DFT results

Formula  Symmetry  Method  net spin moment [μ_B/atom]
Ti2NbB4  Immm  r²SCAN  0.00